DFT results

RhAsS (#198), (110) slab, film thickness 8.1 Å; SG4 (remark: doubtful); work function Φ 4.40 eV
BaIr2Sn2 (#70), (010) slab, film thickness 11.5 Å; r2SCAN; work function Φ 3.72 eV
Nb2W, (001)-cut slab, film thickness ~10 Å; HSE06; work function Φ 3.93 eV
Ti3WRu2 (P4/mmm), (110) surface, 6.5 Å film; PBEsol; work function Φ 4.69 eV
TaPt5, (110)-cut slab, ~14 Å thick ({311} of the parent cubic lattice), outermost Pt replaced by Rh; HSE06; work function Φ 4.89 eV
AuCu2In4, (100)-cut slab, roughly 11 angstroms thick, using the ordered phase's crystallographic axes, outermost indium atoms replaced by cadmium; optB88-vdW; work function Φ 4.25 eV
ScZrN2 (#166), (11-20) slab, film thickness 8.0 Å; WC; work function Φ 2.00 eV
BaMgAuGa2 (#44), (100) slab, film thickness 8.9 Å; r2SCAN; work function Φ 3.45 eV